Calculated properties

At the r2SCAN+rVV10 level, a Cu interstitial (Cu_{i}) in Hg3BeSe4 (space group #121) shows a volume that one added Cu atom takes up of 19.1 Å³ and a change of the cell's net moment with one Cu atom added of 0.00 μB. At the r2SCAN level, LiCuFeO4 (space group Imma) shows a magnetic moment of 0.00 μB per atom.